Calculated properties

With r²SCAN, we obtain for H at the Σ3 (111)[1-10] symmetric tilt grain boundary (coherent twin) in fcc Ir (1.3 solute atoms per nm²) (remark: this method missed its lab check; the solute's site lies off the boundary plane) a lowest segregation energy E_seg,min with respect to the most stable solute site in bulk Ir (negative if bound) of -0.01 eV.

With GGA-PBEsol, we obtain for Th diffusion along the coincidence interface of Ir(111) with TiN(001) (matched at 16:11 surface cells, rotated by 4.3°, TiN strained by 3.6% and 0.3%) (remark: the same calculation in r2SCAN missed its lab check; an idealized interface) an E_segr vs the solute in its ground-state site in bulk Ir (<0 = bound) of -1.99 eV.

Calculations on F diffusion along the coincidence interface of Ir(111) with O-terminated α-quartz SiO2(0001) (matched at 13:4 surface cells, rotated by 13.9°, SiO2 strained by -0.4% and -0.4%) with RPBE (remark: the same calculation in r2SCAN missed its lab check; an idealized interface; metastable, as the host can rebuild around the defect; some host atoms leave their sites in the lowest form; the defect probably lies lower away from the interface) yield an E_segr vs the solute in its ground-state site in bulk Ir (<0 = bound) of -3.95 eV.

With r²SCAN, we obtain for Al migration along the coincidence-lattice interface of Ir(111) with Si-terminated 3C-SiC(111) (matched at 4:3 surface cells, rotated by 30°, SiC strained by 1.9% and 1.9%) (remark: this method missed its lab check; an idealized interface) an E_segr vs the solute in its ground-state site in bulk Ir (<0 = bound) of -0.30 eV.

Calculations on Th diffusion along the coherent interface of Ir(111) with Ru(0001) (matched at 1:1 surface cells, rotated by 0°, Ru strained by 0.5% and 0.5%) with r²SCAN (remark: this method missed its lab check; an idealized interface) yield an E_segr vs the solute in its ground-state site in bulk Ir (<0 = bound) of 0.00 eV.